We ran PBEsol+D3(BJ) on Sn incorporated on the Sb sublattice (SnSb) in rhombohedral K3SbSe4 [#161] (1 in 4) (remark: doubtful: the moment doesn't fit the electron count, so bands are partly filled on this k-mesh) and found that its net spin moment of the cell is 0.750 μB and its largest spin moment on one atom is 0.216 μB.